DFT results

| formula | space group | system | functional | remark | conduction-band effective mass [m0] |
|---|---|---|---|---|---|
| LuSbO4 | I4_1/amd, no. 141 | - | DFT (PBEsol) | - | 0.32 |
| Bi2Si2O7 | C2/m, no. 12 | (001) in-plane biaxial strain of +0.5% | HSE06 hybrid DFT | - | 0.74 |
| Ga6Al2Se5S3 | P3m1, no. 156 | (0001) in-plane biaxial strain of +1.5% | r2SCAN+D3(BJ) | - | 0.63 |
| 2H-InAgO2 | P6_3/mmc, no. 194 | - | PBEsol+D3(BJ) | doubtful: the gap is so narrow that the bands may be inverted | 0.30 |